| Formula | Case | Functional | ¹⁷O isotropic hyperfine coupling constant [MHz] | Oxygen-17 anisotropic hyperfine constant b, defined by A∥ = a + 2b [MHz] | Oxygen-17 quadrupole coupling constant (QCC) [MHz] | Atomic spin population (Voronoi partitioning) [electrons] |
|---|---|---|---|---|---|---|
| monoclinic HfO<sub>2</sub> | Mn<sub>Hf</sub>, charge 0, spin 3/2, about C1 symmetry, nucleus: O with 1 Mn at 2.03 Å and 3 Hf at 2.16 to 2.27 Å, 2.03 Å from the atom with the most spin | DD-PBE0 on HSE06 geometries | 1.14 | 2.13 | -3.61 | -0.021 |
| α-quartz SiO<sub>2</sub> | Sn<sub>Si</sub>–C<sub>O</sub> pair, charge -1, spin 1/2, about C1 symmetry, nucleus: O with 2 Si at 1.59 to 1.62 Å, 2.76 Å from the atom with the most spin | DD-PBE0 on HSE06 geometries | -4.27 | -1.22 | -5.18 | 0.007 |